r2SCAN+SOC run on TaNb3C2 (Pmn2_1, #31) (remark: doubtful: it includes the strain energy of another functional's geometry) finished: heat of formation = -0.66 eV/atom
r2SCAN run on CdHgZn2Se4 (Pm, #6) finished: heat of formation = -0.65 eV/atom
TM run on InGa4As2Sb3 (I-4m2, #119) (remark: doubtful: it includes the strain energy of another functional's geometry) finished: heat of formation = -0.11 eV/atom
vdW-DF3-opt1 run on Ca3RhSn3 (C2/m, #12) (remark: doubtful: it includes the strain energy of another functional's geometry) finished: heat of formation = -0.73 eV/atom
r2SCAN run on RhZnSb (F-43m, #216) finished: heat of formation = -0.36 eV/atom
PBEsol run on MgZr3Ir2NiGa2 (Amm2, #38) finished: heat of formation = -0.70 eV/atom
r2SCAN-L run on Ti4MoWP4 (P4/m, #83) finished: heat of formation = -0.88 eV/atom
r2SCAN+rVV10 run on Ir2PtNiAl4 (P4mm, #99) finished: heat of formation = -0.91 eV/atom
r2SCAN run on Sc4CoRu3C8 (I-42m, #121) finished: heat of formation = -0.26 eV/atom
HSE06+D3(BJ) run on Ti2PSe2 (R-3m) (remark: doubtful: it includes the strain energy of another functional's geometry) finished: heat of formation = -1.29 eV/atom
PBEsol run on HfTaFe4 (F-43m) finished: heat of formation = -0.29 eV/atom
vdW-DF2 run on Sr2MgIn2 (P4/mbm) (remark: doubtful: it includes the strain energy of another functional's geometry) finished: heat of formation = -0.30 eV/atom
r2SCAN+SOC run on AcAt3 (P6_3/m, #176) (remark: doubtful: it includes the strain energy of another functional's geometry) finished: heat of formation = -1.41 eV/atom
r2SCAN+rVV10 run on Co3NiSe4S4 (C2/m, #12) finished: heat of formation = -0.40 eV/atom
PBEsol run on Cs3RbCd4O2Se4 (P1, #1) finished: heat of formation = -1.02 eV/atom
HSE06 run on ZrPt8 (I4/mmm) (remark: doubtful: it includes the strain energy of another functional's geometry) finished: heat of formation = -0.61 eV/atom
SCAN run on Cs2TlAs (P2_1/m, #11) (remark: doubtful: it includes the strain energy of another functional's geometry) finished: heat of formation = -0.43 eV/atom
MS0 run on Sr3Pt4Zn4 (I-43m, #217) finished: heat of formation = -0.60 eV/atom
r2SCAN run on Cs2CeCl6 (P-3m1) finished: heat of formation = -2.37 eV/atom; vs observed: Cs2CeCl6 (phase not stated): formation enthalpy = -1974.1 kJ/mol, or -2.2733 eV/atom (298 K)
LDA run on Sc4InGeC2 (P-6m2) (remark: doubtful: it includes the strain energy of another functional's geometry) finished: heat of formation = -0.66 eV/atom
MACE-MPA-0 (machine-learned potential) run on Ca3Cu6As3SbP2 (P31m, #157) finished: heat of formation = -0.44 eV/atom
r2SCAN run on Ga4AlN3P2 (C2, #5) (remark: doubtful: it includes the strain energy of another functional's geometry) finished: heat of formation = -0.56 eV/atom
HSE06 run on BaCaSnP2 (Cmc21) finished: heat of formation = -0.91 eV/atom
r2SCAN+rVV10 run on W2STe3 (Pm) (remark: doubtful: it includes the strain energy of another functional's geometry) finished: heat of formation = -0.25 eV/atom
rev-vdW-DF2 run on Bi5SbSe3Te6 (Cm, #8) (remark: doubtful: it includes the strain energy of another functional's geometry) finished: heat of formation = -0.26 eV/atom
r2SCAN run on Au2Zn2In (I4/mmm, #139) finished: heat of formation = -0.19 eV/atom
r2SCAN run on SrTeF6 (C2/m, #12) finished: heat of formation = -2.88 eV/atom
MACE-MPA-0 (machine-learned potential) run on Mg3Gd (Fm-3m) (remark: not the ground state) finished: heat of formation = -0.07 eV/atom
LDA run on Ba4GeTeIBr (P2/m, #10) (remark: doubtful: it includes the strain energy of another functional's geometry) finished: heat of formation = -1.53 eV/atom
PET-OMat-S (machine-learned potential) run on Ti4Fe2As3 (Amm2, #38) finished: heat of formation = -0.72 eV/atom
PBEsol run on Ti4InBiN2 (P-6m2, #187) finished: heat of formation = -1.09 eV/atom
PET-OMAD-S (machine-learned potential) run on Sc2HfZr3Al6 (Imm2, #44) finished: heat of formation = -0.44 eV/atom